Calculated properties

NH3 on F/Ru(0001) at an F precoverage of 11.8 atoms/nm², 1.02 nm² cell by rev-vdW-DF2 => d_min(N–Ru), adsorbate N to surface Ru 2.13 Å, N-H bond length of the adsorbed species 1.03 Å